First-principles data

## Ir10 Ta1 Ti1 in Pmmm, no. 47, -1% (001) biaxial strain
PET-OMat-S (machine-learned potential) results
E_strained − E_unstrained: 4.805 meV/atom
mean biaxial stress (tension positive): -5.279 GPa

## HfNi6Ge6 in P6/mmm, +0.75% biaxial strain in the (0001) plane
MACE-MPA-0 (machine-learned potential) results
E_strained − E_unstrained: 1.358 meV/atom
mean biaxial stress (tension positive): 2.078 GPa

## CrFe5Al2 in I4/mmm, -2.4% uniaxial strain along [001]
GGA-PBEsol results
E_strained − E_unstrained: 3.959 meV/atom
uniaxial stress (+ tensile, − compressive): -5.245 GPa

## Cr2 S3 Se1 in P3m1, no. 156, +0.5% (0001) biaxial strain
optB88-vdW results
E_strained − E_unstrained: 0.617 meV/atom
mean biaxial stress (tension positive): 1.140 GPa

## Mn3 Nb1 Ti2 in P4/mmm, no. 123, -2.25% uniaxial strain parallel to [001]
r²SCAN results
E_strained − E_unstrained: 7.108 meV/atom
uniaxial stress (+ tensile, − compressive): -7.498 GPa

## Si7 Sn9 in P3m1, no. 156, -0.75% (0001) biaxial strain
MACE-MPA-0 (machine-learned potential) results
E_strained − E_unstrained: 0.860 meV/atom
mean biaxial stress (tension positive): -0.648 GPa

## Cd1 Te2 Zn1 in P-4m2, no. 115, uniaxial [110] strain of +3%, laterally clamped
PET-OMat-S (machine-learned potential) results
E_strained − E_unstrained: 4.639 meV/atom
uniaxial stress (+ tensile, − compressive): 1.495 GPa

## As1 S2 Sb2 in C2/m, no. 12, +4.5% (100) biaxial strain
rVV10 results
E_strained − E_unstrained: 21.52 meV/atom
mean biaxial stress (tension positive): 2.819 GPa

## RuCo6Ag3 in P3m1, +1.2% uniaxial strain along [1-100]
MACE-MPA-0 (machine-learned potential) results
E_strained − E_unstrained: 1.253 meV/atom
uniaxial stress (+ tensile, − compressive): 2.453 GPa

## Ag2 Ba1 Ge1 S1 Se3 in Cm, no. 8, -0.75% uniaxial strain parallel to [100]
r²SCAN results
E_strained − E_unstrained: 0.159 meV/atom
uniaxial stress (+ tensile, − compressive): -0.217 GPa

## O8 Ta3 in Pmma, no. 51, -1.5% uniaxial strain parallel to [010]
SevenNet-l3i5 (machine-learned potential) results
E_strained − E_unstrained: 4.447 meV/atom
uniaxial stress (+ tensile, − compressive): -6.383 GPa

## Ir1 Rh1 V2 in Cmmm, no. 65, [100]–[001] shear strain: +5.4%
PET-MAD-S 1.6 (machine-learned potential) results
E_strained − E_unstrained: 10.61 meV/atom
σ_shear: 4.670 GPa

## Ag1 Cu4 Ir1 in P3m1, no. 156, uniaxial [11-20] strain of +3%, laterally clamped
LDA results
E_strained − E_unstrained: 10.12 meV/atom
uniaxial stress (+ tensile, − compressive): 8.173 GPa

## anti-rutile Ti2N, +1.2% (100) biaxial strain
GFN1-xTB (tight binding) results
E_strained − E_unstrained: -77.77 meV/atom
mean biaxial stress (tension positive): -3.240 GPa

## C15 ZrFe2 in Fd-3m, no. 227, -1% (001) biaxial strain
EAM (force field) results
E_strained − E_unstrained: 2.962 meV/atom
mean biaxial stress (tension positive): -3.486 GPa

## Ag1 Sb1 Sn2 in R-3m, no. 166, -1.5% (0001) biaxial strain
MACE-MPA-0 (machine-learned potential) results
E_strained − E_unstrained: 0.870 meV/atom
mean biaxial stress (tension positive): -0.331 GPa

## Sr6Ca6SnSi5 in P-6, -0.75% biaxial strain in the (0001) plane
GGA-PBEsol results
E_strained − E_unstrained: 0.887 meV/atom
mean biaxial stress (tension positive): -0.584 GPa

## MgMnSi in P4/nmm, +2.4% uniaxial strain along [001], other dimensions held
PET-OMat-S (machine-learned potential) results
E_strained − E_unstrained: 4.307 meV/atom
uniaxial stress (+ tensile, − compressive): 3.585 GPa

## Co1 Hf3 S1 Se1 Ti3 in P-6, no. 174, -1.6% (0001) biaxial strain
PET-OMAD-S (machine-learned potential) results
E_strained − E_unstrained: 4.061 meV/atom
mean biaxial stress (tension positive): -2.514 GPa

## Cu2 In2 S1 Te3 in C2, no. 5, +1.6% uniaxial strain parallel to [001]
PET-OMat-S (machine-learned potential) results
E_strained − E_unstrained: 0.754 meV/atom
uniaxial stress (+ tensile, − compressive): 0.537 GPa

## Al2 As3 Ga2 N1 in P-4m2, no. 115, +1.5% (001) biaxial strain
GFN1-xTB (tight binding) results
E_strained − E_unstrained: 2.631 meV/atom
mean biaxial stress (tension positive): 1.387 GPa

## Ge12 Pb1 Sn3 in P3m1, no. 156, +1% uniaxial strain parallel to [11-20]
r²SCAN results
E_strained − E_unstrained: 0.601 meV/atom
uniaxial stress (+ tensile, − compressive): 0.907 GPa

## B4 Ca1 O7 in Cmcm, no. 63, +1.2% (001) biaxial strain
SevenNet-0 (machine-learned potential) results
E_strained − E_unstrained: 2.679 meV/atom
mean biaxial stress (tension positive): 4.080 GPa

## Al1 Mo3 Nb3 Ta1 in R3, no. 146, +1.5% (11-20) biaxial strain
MACE-MPA-0 (machine-learned potential) results
E_strained − E_unstrained: 5.565 meV/atom
mean biaxial stress (tension positive): 3.445 GPa

## Ca2SrAl2As4 in C2/m, +6.75% shear strain between [001] and [010]
PET-MAD-S 1.6 (machine-learned potential) results
E_strained − E_unstrained: 5.197 meV/atom
σ_shear: 0.723 GPa

## Hf1 Mo2 O10 Ti1 in P-1, no. 2, +1.6% uniaxial strain parallel to [001]
GGA-PBEsol results
E_strained − E_unstrained: 2.802 meV/atom
uniaxial stress (+ tensile, − compressive): 3.585 GPa

## AgCuIn2S4 in I-42m, +2.25% shear strain between [001] and [110]
PBEsol+D3(BJ) results
E_strained − E_unstrained: 0.898 meV/atom
σ_shear: 0.603 GPa

## YIr2In in P63/mmc, +1.5% uniaxial strain along [1-100]
PET-MAD-S 1.6 (machine-learned potential) results
E_strained − E_unstrained: 1.533 meV/atom
uniaxial stress (+ tensile, − compressive): 1.676 GPa

## As2 Ga5 N2 P1 in R3m, no. 160, -0.8% (0001) biaxial strain
PET-OMat-S (machine-learned potential) results
E_strained − E_unstrained: 1.160 meV/atom
mean biaxial stress (tension positive): -1.308 GPa

## F2 K1 O8 Rb1 Se2 in P1, no. 1, -1% (010) biaxial strain
r²SCAN results
E_strained − E_unstrained: 0.750 meV/atom
mean biaxial stress (tension positive): -0.429 GPa

## SnGeBi4Te8 in Cm, -1.5% uniaxial strain along [010]
vdW-DF-C09 results
E_strained − E_unstrained: 1.159 meV/atom
uniaxial stress (+ tensile, − compressive): -0.743 GPa

## Nb5 W4 in I4/mmm, no. 139, -1% (001) biaxial strain
MACE-MPA-0 (machine-learned potential) results
E_strained − E_unstrained: 5.299 meV/atom
mean biaxial stress (tension positive): -4.975 GPa